Simulation summary

According to r2SCAN, Hg3S4Te2Zn3 (Cm) has an E_form of -0.4 eV per atom. According to PET-OMat-S (machine-learned potential), GeNb4Se8 (C2/m) (remark: doubtful: it includes the strain energy of another functional's geometry) has an E_form of -0.8 eV per atom. At the MACE-MPA-0 (machine-learned potential) level, Na2O4RbSb (I-42m) shows an E_form of -1.7 eV per atom. At the BEEF-vdW level, ordered Cs0.25K0.75HfTe2 (R3m) shows an E_form of -0.8 eV per atom.